crystal & symmetry & functional & result \\
\hline
RbPuO(AsO4) & C2/c & r2SCAN & shortest As–O distance 1.69 angstrom; shortest Pu–O distance 2.08 angstrom; shortest Rb–O distance 2.74 angstrom \\
Mg3Rh3Si8 & F-43m & r2SCAN & shortest Rh–Si distance 2.40 angstrom; shortest Mg–Rh distance 2.83 angstrom; shortest Mg–Si distance 2.93 angstrom \\
CeY3N4 & P2/c & r2SCAN & shortest Y–N distance 2.45 angstrom; shortest Ce–N distance 2.47 angstrom \\
Al₂CrPt₉ & P4/mmm & r2SCAN & shortest Cr–Pt distance 2.75 angstrom; shortest Pt–Al distance 2.75 angstrom; nearest-neighbour Pt–Pt distance 2.75 angstrom \\
Ti3SIBr6 & P3m1 & r2SCAN+U+rVV10 & shortest Ti–S distance 2.42 angstrom; shortest Ti–Br distance 2.59 angstrom; shortest Ti–I distance 2.90 angstrom \\
Au₄CaCuGa₂ & R-3m & r2SCAN & shortest Au–Ga distance 2.60 angstrom; shortest Cu–Au distance 2.62 angstrom; shortest Ca–Au distance 3.12 angstrom \\
C₂H₆CsF₂Ga & C2/c & r2SCAN+rVV10 & shortest C–H distance 1.09 angstrom; shortest Ga–F distance 1.86 angstrom; shortest Cs–F distance 2.87 angstrom \\
C10H2Cl4F3NO2 & P-1 & r2SCAN+rVV10 & shortest C–H distance 1.09 angstrom; shortest C–O distance 1.21 angstrom; shortest C–F distance 1.34 angstrom; nearest-neighbour C–C distance 1.38 angstrom; shortest C–N distance 1.40 angstrom; shortest C–Cl distance 1.70 angstrom \\